Calculated properties

formula	functional	remark	ΔHr(T = 298 K) [kJ/mol]
the gas-phase protolysis TiCl2F2 + HF → TiClF3 + HCl	PBE0-D3(BJ)//ωB97X-D3(BJ)	the same calculation in ωB97M-V missed its lab check on transition metals' reaction enthalpies	-23.5